Computed values

[PBEsol] In3Ga2As5 (C2): lowest ω_opt(Γ) (< 0 if imaginary) = 63.72 cm^-1
[PBEsol] trigonal AuNiBi2 (P-3m1): lowest ω_opt(Γ) (< 0 if imaginary) = 79.48 cm^-1
[PBEsol] Sc3CuO (Cmcm): lowest ω_opt(Γ) (< 0 if imaginary) = 112.0 cm^-1
[PET-OMAD-S (machine-learned potential)] orthorhombic Ba3Sr2Ca (Cmmm): lowest ω_opt(Γ) (< 0 if imaginary) = 29.44 cm^-1
[SevenNet-0+D3(BJ) (machine-learned potential)] monoclinic Ga2SSeTe (Cm): lowest ω_opt(Γ) (< 0 if imaginary) = 44.37 cm^-1
[PBEsol] trigonal Mg2CdZnSe4 (P3m1): lowest ω_opt(Γ) (< 0 if imaginary) = 33.60 cm^-1
[PET-OMat-S (machine-learned potential)] tetragonal Y2ZrP3 (I4/mmm): lowest ω_opt(Γ) (< 0 if imaginary) = 101.0 cm^-1
[SevenNet-0 (machine-learned potential)] Sr2O5I (C2): lowest ω_opt(Γ) (< 0 if imaginary) = 102.8 cm^-1
[PBEsol] trigonal ScHf2N3 (P-3m1): lowest ω_opt(Γ) (< 0 if imaginary) = 109.7 cm^-1
[MACE-MPA-0 (machine-learned potential)] tetragonal MgCo5Ga4 (P4/mmm): lowest ω_opt(Γ) (< 0 if imaginary) = 73.43 cm^-1
[PBEsol] rhombohedral Co4Cu3 (R-3m): lowest ω_opt(Γ) (< 0 if imaginary) = 56.75 cm^-1
[PBEsol] rhombohedral MgCd3ZnTe5 (R3m): lowest ω_opt(Γ) (< 0 if imaginary) = 18.37 cm^-1
[PBEsol] tetragonal Zr5RuCo4 (P4/mmm): lowest ω_opt(Γ) (< 0 if imaginary) = 44.07 cm^-1
[PET-MAD-S 1.6 (machine-learned potential)] tetragonal ZrTi4 (I4/m): lowest ω_opt(Γ) (< 0 if imaginary) = 104.3 cm^-1
[PET-MAD-S 1.6 (machine-learned potential)] orthorhombic Y3AlSe2 (Immm): lowest ω_opt(Γ) (< 0 if imaginary) = 89.64 cm^-1
[PBEsol] orthorhombic Ta2NbW3 (Cmmm): lowest ω_opt(Γ) (< 0 if imaginary) = 117.7 cm^-1
[PET-MAD-S 1.6 (machine-learned potential)] RuRhPt2Al4 (P4mm): lowest ω_opt(Γ) (< 0 if imaginary) = 73.21 cm^-1
[PBEsol] hexagonal CaPtSn (P-62m): lowest ω_opt(Γ) (< 0 if imaginary) = 70.50 cm^-1
[PBEsol] Zr2Pd3NiAl2 (P3m1): lowest ω_opt(Γ) (< 0 if imaginary) = 89.91 cm^-1
[PBEsol] Pd2Ni (C2/m): lowest ω_opt(Γ) (< 0 if imaginary) = 66.72 cm^-1
[rVV10] monoclinic NbFeS5 (P2_1/m): lowest ω_opt(Γ) (< 0 if imaginary) = 64.40 cm^-1
[PBEsol] MnNi3Ga2 (P-3m1): lowest ω_opt(Γ) (< 0 if imaginary) = 97.44 cm^-1
[EAM (force field)] rhombohedral Co2PdNi5 (R3m): lowest ω_opt(Γ) (< 0 if imaginary) = 47.90 cm^-1
[MACE-MPA-0 (machine-learned potential)] tetragonal Ti2Pd2AlSb (I-42d): lowest ω_opt(Γ) (< 0 if imaginary) = 92.58 cm^-1
[PBEsol] rhombohedral VTa2NbC4 (R-3m): lowest ω_opt(Γ) (< 0 if imaginary) = 99.47 cm^-1
[PET-MAD-S 1.6 (machine-learned potential)] monoclinic Cd6S5Te (C2): lowest ω_opt(Γ) (< 0 if imaginary) = 42.14 cm^-1
[MACE-MPA-0 (machine-learned potential)] Fe2CoNi4 (I4/mmm): lowest ω_opt(Γ) (< 0 if imaginary) = 91.01 cm^-1
[r2SCAN] ScFeSi (I4/mmm): lowest ω_opt(Γ) (< 0 if imaginary) = 187.7 cm^-1
[PET-OMat-S (machine-learned potential)] Fe3SnGe (R-3m): lowest ω_opt(Γ) (< 0 if imaginary) = 90.26 cm^-1
[PBEsol] orthorhombic In3AsS2 (Immm): lowest ω_opt(Γ) (< 0 if imaginary) = 58.10 cm^-1
[PBEsol] rhombohedral Zr2Nb2C3 (R-3m): lowest ω_opt(Γ) (< 0 if imaginary) = 83.19 cm^-1
[MACE-MPA-0 (machine-learned potential)] CoAl5 (P-3m1): lowest ω_opt(Γ) (< 0 if imaginary) = 66.47 cm^-1